First-principles data

* titanium on hafnium's site in a stack of monoclinic HfO2(010) sandwiched between TiN(001) electrodes with 7.5 more oxygen atoms per nm², N = 9.4×10¹³ cm⁻², m-HfO2 site coordinated to 7 O, 10.7 Å from the electrode's outermost plane at interface 2: HSE (remark: one site in one model) defect charge state in electronic equilibrium with the electrode 0.00 e, Bader electrons gained by the electrode from the defect -0.01, shortest bond length of the Ti atom, to O 1.840 Å, Bader charge of the Ti atom 2.43 e